formula, symmetry, functional, calculated band gap Eg [eV]
SrEu2PdO5, P4/mbm, HSE06 hybrid DFT, 2.33
LiTi2Cl6, C2/m, HSE06 hybrid DFT, 1.21
Ba3PbO4, C2/m, HSE06 hybrid DFT, 3.11
Na3Hg2F8, C2/m, HSE06 hybrid DFT, 0.00